SnZnSSe, sheet by HSE12s (remark: doubtful) => EA 3.71 eV
Hf2Rh2Au(100) [P4/mbm], thickness t = 11.0 Å by HLE17 => E_vac − E_F 4.15 eV
ScNi2Ge2 [I4/mmm] by r2SCAN+rVV10 => density of electronic states g(E) within roughly 0.2 eV on either side of the Fermi level 0.705 states/eV per atom
LaY2Mn4Sn4 [Immm] by PET-OMat-S (machine-learned potential) => Hill-averaged shear modulus G_H 35.60 GPa, Hill Young's modulus E_H 89.09 GPa, frequency of the highest optical mode at Γ in the computed cell 204.6 1/cm, mixing energy relative to La3Mn4Sn4 and Y3Mn4Sn4 in the Immm structure -2.737 meV/atom, Poisson's ratio (Voigt–Reuss–Hill average) 0.251, polycrystalline longitudinal elastic wave velocity v_l 4.007 km/s
MgLaAu2Zn2 [C2/m] by r2SCAN meta-GGA => bulk modulus B_0 85 GPa
PtNiCu2Al6 [Cm], (010) surface, 8.3 Å film by MS0 (remark: doubtful: it includes the strain energy of another functional's geometry) => surface energy γ 1.50 J m-2
MgCrF6 [P312], neutral F interstitial, 24-atom cell by r2SCAN meta-GGA => total spin magnetic moment of the cell 5 μ_B, max. atomic spin moment m_s 1.712 μ_B
BaSbAsO6(11-20) [P312], thickness t = 5.1 Å by BEEF-vdW (remark: doubtful: it includes the strain energy of another functional's geometry) => surface energy γ 0.73 J m-2
SrCaCr2O8(100) [I-4m2], thickness t = 7.4 Å by HSE06 hybrid DFT => EA 4.15 eV
SnO [Pca21], sheet, 2 layers by vdW-DF => ionisation energy 4.95 eV; vs experiment: SnO (P4/nmm): ionisation energy 4.65 eV (film, p-type, measured in air, photoelectron spectroscopy in air)
Cs2ThBr6 [Fm-3m] by HSE06 hybrid DFT => mean atomic volume 42.2 Å^3/atom
Al3GaN3P [Pm] by SevenNet-l3i5 (machine-learned potential) => bulk modulus B_0 141 GPa
Bi2Sb4SeTe8 [C2/m], 2D sheet, 1-layer-thick film by r2SCAN+D3(BJ) => enthalpy of formation -0.14 eV per atom
Ru2Co4PtGeSi4 [I4mm] by TASK => magnetization M 0.28 μB/atom
Zr4Cr2Ti5Mn [Amm2] by DFT (PBEsol) => enthalpy of formation 0.02 eV per atom
Hg3Zn2Se2Te3 [Cm], (010) surface, 6.5 Å film by DFT (PBEsol) => ionisation energy 5.12 eV